Calculated properties

ordered Ta₀.₅Nb₀.₅N (space group #150), As replacing N (next to 2 Nb and 3 Ta), 1 in 18 by r2SCAN -> D(E) averaged from about 0.4 eV below to about 0.4 eV above E_F 0.144 states/eV per atom
Ca3Pd2Au (space group Cmmm) by PET-OMat-S (machine-learned potential) -> G_VRH 21.63 GPa, aggregate Young's modulus Y (VRH) 56.97 GPa, polycrystalline Poisson's ratio ν (Hill average) 0.317, longitudinal sound velocity v_l (polycrystalline) 3.551 km/s, S-wave velocity of the polycrystalline material 1.838 km/s, Debye temperature (elastic) 215.7 K
Sr₄Sn₂Bi₅ (space group #2), neutral missing Bi atom (site 3 of 3), 33-atom cell, from the pure elements by HSE06 (remark: doubtful: it includes the strain energy of another functional's geometry) -> E_form 0.4 eV
Ag₂Zn₃Ga₂ (space group #12) by TM -> theoretical energy gap 0.0 eV
Zr₂RuPd (space group #123), (1 1 0) slab, 9.1 Å film by WC (remark: doubtful: it includes the strain energy of another functional's geometry) -> specific surface energy 1.7 J/m²
γ-FeSi₂, (1 1 0) slab, 7.6 Å film by r2SCAN+rVV10 (remark: doubtful: it includes the strain energy of another functional's geometry) -> specific surface energy 1.9 J/m²
Ru₃Ag₂Cu₂ (space group #2) by optB88-vdW -> D(E) averaged from about 0.4 eV below to about 0.4 eV above E_F 0.890 states/eV per atom
ScCuOS (space group #166), N replacing O, 1 in 8 by r2SCAN+D3(BJ)-ATM -> theoretical widest gap in the density of states around E_F 1.343 eV, theoretical energy gap between occupied and unoccupied states 0.000 eV
MgGa₃ (space group #221), (1 1 1) slab, 11.9 Å film by r2SCAN -> D(E) averaged from about 0.2 eV below to about 0.2 eV above E_F 0.322 states/eV per atom
Sn7Ge2Si5 (space group Imm2), As substituting for Sn (site 6 of 7), 1 in 14 by r2SCAN -> substitution energy 0.2 eV
NpOSe (space group P4/nmm) by SOGGA (remark: doubtful) -> D(E) averaged from about 0.4 eV below to about 0.4 eV above E_F 1.675 states/eV per atom, spin polarisation in the vicinity of the Fermi level 98.53 %
Au6Ag5In, (001) film, about 12 Å thick ({110} on the underlying tetragonal axes), with Pd for the outermost Au by PBEsol -> work function φ 4.6 eV
Ni₂Ge (space group #194), Pd replacing Ge, 1 in 12 by SG4 -> D(E) averaged from about 0.4 eV below to about 0.4 eV above E_F 0.640 states/eV per atom
YPd₂Si (space group #62), (1 0 0) slab, 10.9 Å film by HSE06 -> work function φ 4.4 eV
TiCu₂Ni₃ (space group #44) by PBEsol -> theoretical energy gap 0.0 eV
ordered Y₂Si₀.₅Ge₀.₅S (space group #119), (1 0 0) slab, 5.6 Å film by optB88-vdW (remark: doubtful: it includes the strain energy of another functional's geometry) -> specific surface energy 0.9 J/m²